Computed values

Calculations on Gd2Ti2O7(110) surface (Cmc21, #36) (O-terminated, with Ti beneath, from the bulk band edges) with hybrid DFT (HSE06) yield an ionization potential (IP) of 7.30 eV.